DFT results

P4/mmm TiAl(101) on R3m KBrO3(11-20) by r²SCAN+rVV10 → shortest distance across 1.81 Å, interface dipole -0.201 eV
tetragonal Zr<sub>3</sub>Te(110) deposited on cubic Lu<sub>2</sub>O<sub>3</sub>(110) by r²SCAN+rVV10 → shortest distance across 2.08 Å, interface dipole 1.84 eV